Within r²SCAN, the (001) surface of SrMgSi2 (Pnma) (ending in half a plane of Mg over Si) is found to have a work function of 3.32 eV. Within r²SCAN, the (0 1 -2) VZnO3 surface (P-1) (terminated by 2 O over ZnV, 2 O and VO2) is found to have a local magnetic moment of the topmost V atoms of 0.75 μ_B. Within r²SCAN, the carbon–hafnium complex (CSi–HfSi) in β-Si3N4 is found to have a transition level ε(+1/0) measured from the VBM of 0.19 eV, a transition level ε(0/−1) measured from the VBM of 2.83 eV, a transition level ε(−1/−2) measured from the VBM of 3.29 eV and a transition level ε(−2/−3) measured from the VBM of 4.01 eV. Selenium-site fluorine (FSe) in rocksalt CaSe was studied in r2SCAN+rVV10 with HSE06 band edges, where its transition level ε(+1/0) measured from the VBM equals 2.71 eV and its transition level ε(+1/0) measured down from the CBM equals 0.25 eV. LaSAt (R-3m) was studied in r2SCAN+rVV10, where its E_vac − E_CBM (monolayer) equals 3.65 eV, its single-layer thickness (outermost atoms, center to center) equals 7.90 Å, its layer strain upon isolation from the bulk equals 0.0 %, its bulk interlayer spacing equals 11.24 Å and its min. interlayer contact length equals 4.31 Å. the (1 0 3) Co4Y3B4N3 surface (I4/mmm) (terminated by Y over Y and Co) was studied in r²SCAN, where its work function equals 2.98 eV. Within PBE0, the germanium–vacancy complex (GeY–VO) in C-type Y2O3 (remark: some electrons of Ge_Y(-2) may be the host's own) is found to have a complex binding energy for Ge_Y′′ + V_O^{×} -> (Ge_Y–V_O)′′ (energy cost of separating the pair) of 1.62 eV. Antimony-site nickel (NiSb) in Sb2Te2S (R-3m) (at the defect's most favorable μ limit) was studied in r2SCAN+rVV10 with HSE06 band edges (remark: further charges may be stable), where its E_f(q = -1, EF = E_VBM) equals 0.90 eV, its E_f(q = -2, EF = E_VBM) equals 1.52 eV and its E_f(q = -3, EF = E_VBM) equals 1.84 eV. The carbon–vacancy complex (CAs–VAs) in cubic BAs (F-43m) was studied in HSE06 (remark: C_As–v_As(0) can rearrange into a lower defect; C_As–v_As(-1) can rearrange into a lower defect), where its transition level ε(0/−1) measured from the VBM equals 1.17 eV and its transition level ε(0/−1) measured down from the CBM equals 0.65 eV. Li on Zn's site in ZnInGaO4 (R3m) was studied in r2SCAN with HSE06 band edges, where its zero-phonon line energy E_ZPL for capture of an electron by the defect with charge 0 equals 2.20 eV, its reorganisation energy λ for electron capture by a centre of charge 0 equals 0.85 eV, its mean phonon energy of the q → q − 1 electron-capture transition with q = 0 equals 50 meV, its lower-bound estimate of the Huang–Rhys parameter S for electron trapping in charge state 0 equals 16.9, its classical barrier for nonradiative electron capture in the 0 charge state equals 0.53 eV and its PL band maximum ħω_max for radiative capture of a CBM electron in charge state 0 equals 1.35 eV. Within r2SCAN with HSE06 band edges, a barium vacancy (VBa) in NbAlBaO5 (C2/c) (at the defect's most favorable μ limit) is found to have a defect formation energy at mid-gap of 1.63 eV. the (0 4 1) InScZnSe3 surface (Cmcm) (terminated by a half layer of ScSe4 over In, from the bulk band edges) was studied in r2SCAN+rVV10, where its VBM depth below vacuum equals 4.87 eV.